Compound; Space group; Theory; Result
K5Li2PrF10; Pnma; r²SCAN; "electron density of states mass 0.59 m_e; effective density of conduction states at 300 K 1.2e+19 per cm³; distance to the next conduction band 0.15 eV; hole mass 16 m_e; hole density of states mass 15 m_e; effective density of valence states at 300 K 1.4e+21 per cm³"
CsBaCoF6; Imma; r²SCAN+U; formation energy -3.06 eV per atom